{"formula": "clean Ru(0001) surface", "case": "surface Ru atom (bonded to 9 Ru, and to N of the adsorbate; 0.1 Å above the adsorbate-free surface's top heavy atom; one of 2 alike) beside reacted SiH(NMe2)3 (split into C6H18N3Si (on Ru) and H (on Ru)), adsorbed at an areal density of 0.99/nm²", "xc": "RPBE ΔSCF on r2SCAN+rVV10 geometries", "remark": "its lab check passed, but had no case like this; other products may be lower", "binding energy Eb of the ruthenium 3d5/2 level with respect to the Fermi energy after calibration to one experimental line [eV]": 279.85, "ruthenium 3d5/2 core-electron binding energy shift (ΔCEBE) from the same level in the substrate [eV]": -0.15}